Crystal & System & Functional & Remark & O 1s binding energy (referenced to the vacuum level of the adsorbate-free surface, calibrated to one measured line) [eV] \\
\hline
hydroxylated hexagonal La2O3(0001), with 10.0 OH per nm² & O atom (in CH3O3S; bonded to S, and to La of the surface; accepting an H bond from O) of the adsorbed product of the step OH* + MeSO3H → O3SMe* + H2O, coverage 0.83 per nm² & HSE06 ΔSCF on r2SCAN+rVV10 geometries & its lab check passed, but had no case like this; one of several forms of this termination; the surface is metastable, as it has a lower form; the product may have lower forms; a little less sure, as it converged slowly & 536.13 \\